Calculated properties

gaseous Ru(OSi(NH2)3)(EtCp)
functional: ωB97X-D3(BJ)
electric dipole moment: 2.64 D

an isolated pair of neutral V and Ba atoms, lowest electronic state found, positive if the Ba end is positive
functional: scalar-relativistic r2SCAN
permanent dipole moment (PDM) at R = 1.3 Å: 0.39 D
permanent dipole moment (PDM) at R = 1.4 Å: 0.57 D
permanent dipole moment (PDM) at R = 1.5 Å: 0.64 D
permanent dipole moment (PDM) at R = 1.6 Å: 0.80 D
permanent dipole moment (PDM) at R = 1.8 Å: 4.84 D
permanent dipole moment (PDM) at R = 2 Å: 4.69 D

Ag + Hg system (two neutral atoms in free space), lowest electronic state found, positive if the Hg end is positive
functional: scalar-relativistic r2SCAN
permanent dipole moment (PDM) at R = 1.5 Å: 0.61 D
permanent dipole moment (PDM) at R = 1.6 Å: 0.61 D
permanent dipole moment (PDM) at R = 1.8 Å: 0.61 D
permanent dipole moment (PDM) at R = 2 Å: 0.58 D
permanent dipole moment (PDM) at R = 2.2 Å: 0.54 D
permanent dipole moment (PDM) at R = 2.4 Å: 0.52 D

gaseous BMe3(AsH3)
functional: PBE0-D3(BJ)
electric dipole moment: 0.20 D
HOMO energy level: -7.91 eV
calculated energy difference between the LUMO and the HOMO: 7.47 eV
zero-point vibrational correction: 356.0 kJ mol⁻¹
standard absolute molar entropy, 298 K: 447 J/(mol K)
harmonic wavenumber of the strongest infrared band: 1326 cm^-1

gaseous SiHMe2Cl, name: chlorodimethylsilane
functional: ωB97M-V without VV10//ωB97X-D3(BJ)
electric dipole moment: 2.08 D

gaseous [CoBr2]2
functional: PBE0-D3(BJ)
remark: a ground state's spin is unsure
electric dipole moment: 0.01 D
HOMO energy level: -8.32 eV
calculated energy difference between the LUMO and the HOMO: 4.80 eV
zero-point vibrational correction: 10.2 kJ mol⁻¹
standard absolute molar entropy, 298 K: 464 J/(mol K)
harmonic wavenumber of the strongest infrared band: 337 cm^-1

gaseous ZnMe(NEt2), name: (diethylamido)(methyl)zinc
functional: ωB97M-V without VV10//ωB97X-D3(BJ)
electric dipole moment: 0.12 D

gaseous ZnF2
functional: PBE0-D3(BJ)
μ: 0.00 D
HOMO energy level: -10.58 eV
calculated ε_LUMO − ε_HOMO: 8.65 eV
vibrational energy at 0 K: 10.4 kJ mol⁻¹
S⦵ at 298 K: 252 J/(mol K)

gaseous Zn(iPr)2, name: diisopropylzinc
functional: ωB97M-V without VV10//ωB97X-D3(BJ)
electric dipole moment: 0.31 D

gaseous Hf(OSiH3)(CH3O)(MeCp)2
functional: ωB97X-D3(BJ)
electric dipole moment: 2.32 D

Mo + Cd system (two neutral atoms in free space), lowest electronic state found, positive if the Cd end is positive
functional: scalar-relativistic r2SCAN
permanent dipole moment (PDM) at R = 1.4 Å: -1.20 D
permanent dipole moment (PDM) at R = 1.5 Å: -2.38 D
permanent dipole moment (PDM) at R = 1.6 Å: -2.33 D
permanent dipole moment (PDM) at R = 1.8 Å: -0.11 D
permanent dipole moment (PDM) at R = 2 Å: -0.30 D
permanent dipole moment (PDM) at R = 2.2 Å: -0.37 D

gaseous PtF6
functional: PBE0-D3(BJ)
remark: spin-orbit coupling is treated only roughly
electric dipole moment: 0.00 D
HOMO energy level: -11.02 eV
calculated energy difference between the LUMO and the HOMO: 2.51 eV
zero-point vibrational correction: 38.2 kJ mol⁻¹
standard absolute molar entropy, 298 K: 347 J/(mol K)
harmonic wavenumber of the strongest infrared band: 714 cm^-1